Formula & Case & Method & Remark & Result \\
\hline
Si3Ge (space group P-4m2) with 12.5% of the Ge atoms replaced by Te (1.5×10²¹ cm⁻³) & ordered alloy, periodic array of neutral dopants, at the undoped r2SCAN lattice, no spin-orbit coupling & HSE06 on r2SCAN geometries & not checked against measurements & εF − εc for rigid undoped-host bands at matched electron concentration 0.723 eV; rigid-band density of states at the Fermi level of the undoped host at the same electron concentration 9.5e+21 per eV per cm³ \\
subsurface interstitial S under the Rh(111) surface & 1.8 S atoms/nm², most stable site 2.15 to 4.3 Å deep & BEEF-vdW on rescaled rev-vdW-DF2 geometries & the same calculation in rev-vdW-DF2 missed its lab check on pure metals & energy change on absorbing S from H2S(g) and releasing H2(g) (negative if energetically favourable) 1.92 eV; relative energy vs. surface S 4.05 eV \\
fcc Al(111) after random deposition of 8.1 H atoms per nm² and a subsequent anneal & mean of 2 samples, 111 Å² surface cell & PBEsol + Boltzmann transport & the same calculation in r2SCAN missed its lab check & diffuse scattering fraction 1 - p (0 for specular scattering) 0.791; surface-scattering contribution to the resistivity–thickness product per surface, thick-film limit 7.07 μΩ cm nm \\
saddle point for the gas-phase SiH2I2 + N2H4 → SiH2INHNH2 + HI protonolysis reaction & singlet path & ωB97X-D3(BJ) & - & length of the developing hydrogen–iodine bond 2.04 angstrom; H–I Mayer bond order (forming bond) 0.56 \\